{"formula": "cubic W", "sg": "Im-3m, no. 229", "case": "potassium diffusing by the vacancy mechanism, occupying the W lattice site, associated with a missing W atom", "xc": "DFT (r2SCAN)", "remark": "this method missed its lab check on differences between solutes", "activation energy of diffusion with equilibrium vacancies [eV]": 4.72, "activation energy of diffusion at a fixed vacancy concentration [eV]": 1.11}
{"formula": "hexagonal Hf", "sg": "P6_3/mmc, no. 194", "case": "sodium diffusing by the vacancy mechanism, occupying the Hf lattice site, associated with a missing Hf atom", "xc": "PBEsol on r²SCAN geometries", "remark": "the same calculation in r2SCAN missed its lab check on differences between solutes", "activation energy of diffusion with equilibrium vacancies [eV]": 3.19, "activation energy of diffusion at a fixed vacancy concentration [eV]": 0.84}
{"formula": "cubic Mo3Si", "sg": "Pm-3n, no. 223", "case": "hafnium diffusing by the vacancy mechanism, at a Mo lattice site with a paired Mo vacancy, rich limits bounded by the pure elements or by spontaneously forming vacancies, no competing compounds included", "xc": "RPBE on r²SCAN geometries", "remark": "the same calculation in r2SCAN missed its lab check; diffusion in real samples may be far faster", "activation energy of diffusion with equilibrium vacancies (Mo-rich) [eV]": 4.89, "activation energy of diffusion with equilibrium vacancies (Si-rich) [eV]": 4.48}
{"formula": "orthorhombic RhSi", "sg": "Pnma, no. 62", "case": "nickel diffusing by the vacancy mechanism, Rh-substitutional, in a pair with V_Rh, axes chosen so that c > a > b, rich limits at Δμi = 0 or zero vacancy formation energy, whichever is reached first, without other compounds", "xc": "RPBE on r²SCAN geometries", "remark": "the same calculation in r2SCAN missed its lab check; diffusion in real samples may be far faster", "activation energy of diffusion with equilibrium vacancies (Rh-rich) [eV]": 5.09, "activation energy of diffusion with equilibrium vacancies (Si-rich) [eV]": 3.51}
{"formula": "hexagonal ZrB2", "sg": "P6/mmm, no. 191", "case": "tantalum diffusing by the vacancy mechanism, at a Zr lattice site with a paired Zr vacancy, rich limits bounded by the pure elements or by spontaneously forming vacancies, no competing compounds included", "xc": "PBEsol on r²SCAN geometries", "remark": "the same calculation in r2SCAN missed its lab check; may not be converged with the cell's size; diffusion in real samples may be far faster", "activation energy of diffusion with equilibrium vacancies (Zr-rich) [eV]": 12.46, "activation energy of diffusion with equilibrium vacancies (B-rich) [eV]": 9.22}
{"formula": "orthorhombic Mo2C", "sg": "Pbcn, no. 60", "case": "bismuth diffusing by the vacancy mechanism, replacing molybdenum, paired with a molybdenum vacancy, axes a < c < b, rich limits from the pure elements or spontaneous vacancy formation, competing compounds not considered", "xc": "RPBE on r²SCAN geometries", "remark": "the same calculation in r2SCAN missed its lab check; diffusion in real samples may be far faster", "activation energy of diffusion with equilibrium vacancies (Mo-rich) [eV]": 4.44, "activation energy of diffusion with equilibrium vacancies (C-rich) [eV]": 4.16}
{"formula": "cubic TiRu", "sg": "Pm-3m, no. 221", "case": "cadmium diffusing by the vacancy mechanism, at a Ru lattice site with a paired Ru vacancy, rich limits bounded by the pure elements or by spontaneously forming vacancies, no competing compounds included", "xc": "optB86b-vdW on r²SCAN geometries", "remark": "the same calculation in r2SCAN missed its lab check; an upper bound; diffusion in real samples may be far faster", "activation energy of diffusion with equilibrium vacancies (Ru-rich) [eV]": 6.47, "activation energy of diffusion with equilibrium vacancies (Ti-rich) [eV]": 4.94}
{"formula": "hexagonal MoC", "sg": "P-6m2, no. 187", "case": "osmium diffusing by the vacancy mechanism, at a C lattice site with a paired C vacancy, rich limits bounded by the pure elements or by spontaneously forming vacancies, no competing compounds included", "xc": "PBEsol on r²SCAN geometries", "remark": "the same calculation in r2SCAN missed its lab check; diffusion in real samples may be far faster", "activation energy of diffusion with equilibrium vacancies (Mo-rich) [eV]": 3.43, "activation energy of diffusion with equilibrium vacancies (C-rich) [eV]": 3.88}
{"formula": "trigonal W2C", "sg": "P-31m, no. 162", "case": "vanadium diffusing by the vacancy mechanism, at a W lattice site with a paired W vacancy, rich limits bounded by the pure elements or by spontaneously forming vacancies, no competing compounds included", "xc": "PBEsol on r²SCAN geometries", "remark": "the same calculation in r2SCAN missed its lab check; diffusion in real samples may be far faster", "activation energy of diffusion with equilibrium vacancies (W-rich) [eV]": 4.50, "activation energy of diffusion with equilibrium vacancies (C-rich) [eV]": 4.39}
{"formula": "tetragonal Al3Ru2", "sg": "I4/mmm, no. 139", "case": "ruthenium diffusion via vacancies, self-diffusion, rich conditions limited only by precipitation of the pure elements or spontaneous vacancies, not by secondary compounds", "xc": "PBEsol on r²SCAN geometries", "remark": "the same calculation in r2SCAN missed its lab check; diffusion in real samples may be far faster", "activation energy of diffusion with equilibrium vacancies (Ru-rich) [eV]": 5.50, "activation energy of diffusion with equilibrium vacancies (Al-rich) [eV]": 3.83}
{"formula": "cubic AlRh", "sg": "Pm-3m, no. 221", "case": "vanadium diffusing by the vacancy mechanism, at a Rh lattice site with a paired Rh vacancy, rich limits bounded by the pure elements or by spontaneously forming vacancies, no competing compounds included", "xc": "optB86b-vdW on r²SCAN geometries", "remark": "the same calculation in r2SCAN missed its lab check; an upper bound; diffusion in real samples may be far faster", "activation energy of diffusion with equilibrium vacancies (Rh-rich) [eV]": 5.04, "activation energy of diffusion with equilibrium vacancies (Al-rich) [eV]": 3.31}
{"formula": "TiSi2", "sg": "Fddd", "case": "Sc migration by the vacancy mechanism, on Ti's site, paired with a vacancy of Ti, axes a < b < c, rich limits set by the pure elements or spontaneous vacancies, ignoring other compounds", "xc": "RPBE on r²SCAN geometries", "remark": "the same calculation in r2SCAN missed its lab check; an upper bound; diffusion in real samples may be far faster", "activation energy of diffusion with equilibrium vacancies (Ti-rich) [eV]": 7.37, "activation energy of diffusion with equilibrium vacancies (Si-rich) [eV]": 5.83}
{"formula": "WC", "sg": "P-6m2", "case": "V migration by the vacancy mechanism, on W's site, paired with a vacancy of W, rich limits set by the pure elements or spontaneous vacancies, ignoring other compounds", "xc": "RPBE on r²SCAN geometries", "remark": "the same calculation in r2SCAN missed its lab check; diffusion in real samples may be far faster", "activation energy of diffusion with equilibrium vacancies (W-rich) [eV]": 9.49, "activation energy of diffusion with equilibrium vacancies (C-rich) [eV]": 9.08}
{"formula": "orthorhombic Ni2Si", "sg": "Pnma, no. 62", "case": "lithium diffusing by the vacancy mechanism, Ni-substitutional, in a pair with V_Ni, axes chosen so that c > a > b, rich limits at Δμi = 0 or zero vacancy formation energy, whichever is reached first, without other compounds", "xc": "PBEsol on r²SCAN geometries", "remark": "the same calculation in r2SCAN missed its lab check; diffusion in real samples may be far faster", "activation energy of diffusion with equilibrium vacancies (Ni-rich) [eV]": 2.57, "activation energy of diffusion with equilibrium vacancies (Si-rich) [eV]": 1.64}
{"formula": "tetragonal Al3Nb", "sg": "I4/mmm, no. 139", "case": "silicon diffusing by the vacancy mechanism, at an Al lattice site with a paired Al vacancy, rich limits bounded by the pure elements or by spontaneously forming vacancies, no competing compounds included", "xc": "optB86b-vdW on r²SCAN geometries", "remark": "the same calculation in r2SCAN missed its lab check; diffusion in real samples may be far faster", "activation energy of diffusion with equilibrium vacancies (Nb-rich) [eV]": 2.35, "activation energy of diffusion with equilibrium vacancies (Al-rich) [eV]": 2.91}
{"formula": "Al3Sc", "sg": "Pm-3m", "case": "K migration by the vacancy mechanism, on Al's site, paired with a vacancy of Al, rich limits set by the pure elements or spontaneous vacancies, ignoring other compounds", "xc": "optB86b-vdW on r²SCAN geometries", "remark": "the same calculation in r2SCAN missed its lab check; diffusion in real samples may be far faster", "activation energy of diffusion with equilibrium vacancies (Al-rich) [eV]": 2.22, "activation energy of diffusion with equilibrium vacancies (Sc-rich) [eV]": 1.58}
{"formula": "hexagonal TaSi2", "sg": "P6_222, no. 180", "case": "chromium diffusing by the vacancy mechanism, at a Ta lattice site with a paired Ta vacancy, rich limits bounded by the pure elements or by spontaneously forming vacancies, no competing compounds included", "xc": "DFT (r2SCAN)", "remark": "this method missed its lab check; an upper bound; a lower path may be missing; diffusion in real samples may be far faster", "activation energy of diffusion with equilibrium vacancies (Ta-rich) [eV]": 8.84, "activation energy of diffusion with equilibrium vacancies (Si-rich) [eV]": 7.47}
{"formula": "tetragonal MoSi2", "sg": "I4/mmm, no. 139", "case": "gallium diffusing by the vacancy mechanism, at a Si lattice site with a paired Si vacancy, rich limits bounded by the pure elements or by spontaneously forming vacancies, no competing compounds included", "xc": "DFT (r2SCAN)", "remark": "this method missed its lab check; may not be converged with the cell's size; diffusion in real samples may be far faster", "activation energy of diffusion with equilibrium vacancies (Mo-rich) [eV]": 2.49, "activation energy of diffusion with equilibrium vacancies (Si-rich) [eV]": 3.20}
{"formula": "Al", "sg": "Fm-3m", "case": "Ti migration by the vacancy mechanism, on Al's site, paired with a vacancy of Al", "xc": "PBEsol on r²SCAN geometries", "remark": "the same calculation in r2SCAN missed its lab check on differences between solutes", "activation energy of diffusion with equilibrium vacancies [eV]": 2.17, "activation energy of diffusion at a fixed vacancy concentration [eV]": 1.48}
{"formula": "cubic AlNi", "sg": "Pm-3m, no. 221", "case": "beryllium diffusing by the vacancy mechanism, at an Al lattice site with a paired Al vacancy, rich limits bounded by the pure elements or by spontaneously forming vacancies, no competing compounds included", "xc": "DFT (r2SCAN)", "remark": "this method missed its lab check; an upper bound; diffusion in real samples may be far faster", "activation energy of diffusion with equilibrium vacancies (Ni-rich) [eV]": 3.07, "activation energy of diffusion with equilibrium vacancies (Al-rich) [eV]": 4.12}
{"formula": "cubic Au", "sg": "Fm-3m, no. 225", "case": "sodium diffusing by the vacancy mechanism, occupying the Au lattice site, associated with a missing Au atom", "xc": "PBEsol on r²SCAN geometries", "remark": "the same calculation in r2SCAN missed its lab check on differences between solutes", "activation energy of diffusion with equilibrium vacancies [eV]": 1.27, "activation energy of diffusion at a fixed vacancy concentration [eV]": 0.61}
{"formula": "hexagonal VN", "sg": "P-6m2, no. 187", "case": "titanium diffusing by the vacancy mechanism, substitutional on the V site, paired with a V vacancy, chemical potentials limited by the elemental phases or spontaneous vacancy formation, competing compounds neglected", "xc": "DFT (r2SCAN)", "remark": "this method missed its lab check; diffusion in real samples may be far faster", "activation energy of diffusion with equilibrium vacancies (V-rich) [eV]": 6.77, "activation energy of diffusion with equilibrium vacancies (N-rich) [eV]": 4.06}
{"formula": "orthorhombic TiSi", "sg": "Pnma, no. 62", "case": "zirconium diffusing by the vacancy mechanism, replacing titanium, paired with a titanium vacancy, axes b < c < a, rich limits from the pure elements or spontaneous vacancy formation, competing compounds not considered", "xc": "DFT (r2SCAN)", "remark": "this method missed its lab check; diffusion in real samples may be far faster", "activation energy of diffusion with equilibrium vacancies (Ti-rich) [eV]": 6.85, "activation energy of diffusion with equilibrium vacancies (Si-rich) [eV]": 5.24}
{"formula": "hexagonal TaN", "sg": "P-6m2, no. 187", "case": "hafnium diffusing by the vacancy mechanism, at a Ta lattice site with a paired Ta vacancy, rich limits bounded by the pure elements or by spontaneously forming vacancies, no competing compounds included", "xc": "PBEsol on r²SCAN geometries", "remark": "the same calculation in r2SCAN missed its lab check; diffusion in real samples may be far faster", "activation energy of diffusion with equilibrium vacancies (Ta-rich) [eV]": 7.23, "activation energy of diffusion with equilibrium vacancies (N-rich) [eV]": 4.56}
{"formula": "orthorhombic IrSi", "sg": "Pnma, no. 62", "case": "iridium diffusion via vacancies, matrix self-diffusion, conventional cell b < a < c, Δμi ≤ 0 and vacancy E_f ≥ 0 as the only bounds on the rich limits, no limits from other compounds", "xc": "optB86b-vdW on r²SCAN geometries", "remark": "the same calculation in r2SCAN missed its lab check; an upper bound; diffusion in real samples may be far faster", "activation energy of diffusion with equilibrium vacancies (Ir-rich) [eV]": 4.30, "activation energy of diffusion with equilibrium vacancies (Si-rich) [eV]": 3.01}
{"formula": "hexagonal AlV2C", "sg": "P6_3/mmc, no. 194", "case": "cadmium diffusing by the vacancy mechanism, occupying the Al lattice site, associated with a missing Al atom", "xc": "optB86b-vdW on r²SCAN geometries", "remark": "the same calculation in r2SCAN missed its lab check; diffusion in real samples may be far faster", "activation energy of diffusion with equilibrium vacancies (against bulk Al) [eV]": 3.59}
{"formula": "hexagonal HfB2", "sg": "P6/mmm, no. 191", "case": "lanthanum diffusing by the vacancy mechanism, at a Hf lattice site with a paired Hf vacancy, rich limits bounded by the pure elements or by spontaneously forming vacancies, no competing compounds included", "xc": "PBEsol on r²SCAN geometries", "remark": "the same calculation in r2SCAN missed its lab check; may not be converged with the cell's size; diffusion in real samples may be far faster", "activation energy of diffusion with equilibrium vacancies (Hf-rich) [eV]": 11.55, "activation energy of diffusion with equilibrium vacancies (B-rich) [eV]": 8.31}
{"formula": "tetragonal Al2Cu", "sg": "I4/mcm, no. 140", "case": "platinum diffusing by the vacancy mechanism, starting pair Pt_Al–V_Al, lowest pair with Pt at Cu's site, elemental or spontaneous-vacancy rich limits, no competing compounds", "xc": "PBEsol on r²SCAN geometries", "remark": "the same calculation in r2SCAN missed its lab check; diffusion in real samples may be far faster", "activation energy of diffusion with equilibrium vacancies (Cu-rich) [eV]": 1.85, "activation energy of diffusion with equilibrium vacancies (Al-rich) [eV]": 2.11}
{"formula": "cubic RuSi", "sg": "Pm-3m, no. 221", "case": "scandium diffusing by the vacancy mechanism, at a Si lattice site with a paired Si vacancy, rich limits bounded by the pure elements or by spontaneously forming vacancies, no competing compounds included", "xc": "PBEsol on r²SCAN geometries", "remark": "the same calculation in r2SCAN missed its lab check; diffusion in real samples may be far faster", "activation energy of diffusion with equilibrium vacancies (Ru-rich) [eV]": 3.36, "activation energy of diffusion with equilibrium vacancies (Si-rich) [eV]": 4.28}
{"formula": "trigonal Al3Ni2", "sg": "P-3m1, no. 164", "case": "scandium diffusing by the vacancy mechanism, starting pair Sc_Ni–V_Ni, lowest pair with Sc at Al's site, elemental or spontaneous-vacancy rich limits, no competing compounds", "xc": "PBEsol on r²SCAN geometries", "remark": "the same calculation in r2SCAN missed its lab check; may not be converged with the cell's size; an upper bound; diffusion in real samples may be far faster", "activation energy of diffusion with equilibrium vacancies (Ni-rich) [eV]": 2.92, "activation energy of diffusion with equilibrium vacancies (Al-rich) [eV]": 1.36}
{"formula": "tetragonal TaTiN2", "sg": "I4_1/amd, no. 141", "case": "indium diffusing by the vacancy mechanism, ordered alloy, substitutional on the N site, paired with a N vacancy", "xc": "RPBE on r²SCAN geometries", "remark": "the same calculation in r2SCAN missed its lab check; diffusion in real samples may be far faster", "activation energy of diffusion with equilibrium vacancies (against N2) [eV]": 2.86}
{"formula": "Ta2AlC", "sg": "P63/mmc", "case": "K migration by the vacancy mechanism, on Al's site, paired with a vacancy of Al", "xc": "RPBE on r²SCAN geometries", "remark": "the same calculation in r2SCAN missed its lab check; diffusion in real samples may be far faster", "activation energy of diffusion with equilibrium vacancies (against bulk Al) [eV]": 3.20}